First-principles data

Crystal & Symmetry & System & Theory & Remark & Formation energy change ΔE$_{form}$ at the VBM for defect charge +1 and a -1.5% hydrostatic change in cell volume [meV] & Formation energy change ΔE$_{form}$ at the VBM for defect charge +1 and a +1.5% hydrostatic change in cell volume [meV] & Strain-induced shift in formation energy under -2% in-plane biaxial strain on (001), q = +1, E$_{F}$ = E$_{VBM}$ [meV] & Strain-induced shift in formation energy under +2% in-plane biaxial strain on (001), q = +1, E$_{F}$ = E$_{VBM}$ [meV] & ΔE$_{form}$ (-1% strain, uniaxial stress ∥ [100], q = +1, E$_{F}$ at VBM, most stable orientation) [meV] & ΔE$_{form}$ (+1% strain, uniaxial stress ∥ [100], q = +1, E$_{F}$ at VBM, most stable orientation) [meV] \\
\hline
4H-SiC & P6$_{3}$mc, No. 186 & nearest-neighbor Mg$_{Si}$–As$_{Si}$ pair, lowest-energy configuration for each charge state & HSE06 & not checked against measurements & 204 & -201 & 450 & -332 & 137 & -51 \\